Simulation summary

NaCdF3 (R3c)
functional: r²SCAN
E_form: -2.66 eV/atom